Computed values

Compound; Symmetry; Functional; Formation energy per atom [eV/atom]
CrHI4; C2/c; r²SCAN+U+rVV10; -0.31
Sc3Ir4In; R-3m; r²SCAN; -0.93
C₁₉H₁₂F₄I₂O₂S; P1̄; r²SCAN+rVV10; -0.22
C12H16FNO5; P21; r²SCAN+rVV10; -0.41
Hf4IrCu; P4/mmm; r²SCAN; -0.42
Yb₅Co₄Ge₁₀; P4/mbm; r²SCAN; -0.52
W₅Al; Cmmm; r²SCAN; 0.04
ordered Zr₀.₅Ti₁.₅Fe; P4/mmm; r²SCAN; -0.09
EuInI₃; Cmcm; r²SCAN+rVV10; -1.30
K2NaP; P63/mmc; r²SCAN+rVV10; -0.42
NiIrCuGa; Pmmm; r²SCAN; -0.20
Co₂As₂O₇; Cm; r²SCAN+U; -1.42
Hg; Cmmm; r²SCAN; -0.01
RbLiFeSe₂; I4̄m2; r²SCAN; -1.05
PuPoO₄; I4₁/amd; r²SCAN+U; -2.36
Hf₄AuInC₂; P6̄m2; r²SCAN; -0.79